Simulation summary

Q: What does r2SCAN+SOC give for Au2 In1 Ni2 in C2/c, No. 15?
A: The electronic DOS in a window of about ±0.4 eV centered on the Fermi energy is 0.628 states/eV per atom.

Task: estimate the DFT (r2SCAN) result for Au1 Pd1 S4 V2 in P-3m1, No. 164.
Answer: electronic DOS in a window of about ±0.4 eV centered on the Fermi energy 0.406 states/eV per atom